DFT results

compound, symmetry, system, functional, remark, luminescence band width at 300 K for capture of a hole by the defect with charge 0 [eV]
AlV3O9, C2/c, "Mo on V's site, site 8f at 0.12 0.1 0.18", r²SCAN with HSE06 band edges, further charges may be stable, 0.53